Simulation summary

With ωB97X-D3(BJ), we obtain for gaseous Ti(NMe2)3(O2CH)⁺ (doublet, cation of: tris(dimethylamido)(formato)titanium) a length of the shortest bond between central Ti and ligand N of 1.820 Å, a longest Ti(center)–N(ligand) distance of 2.121 Å, a central atom–ligand distance d(Ti–O) of 2.075 Å, a smallest N–Ti–N bond angle of 92 °, a largest N–Ti–N bond angle of 114 ° and a N-Ti-O bond angle (min.) of 85 °.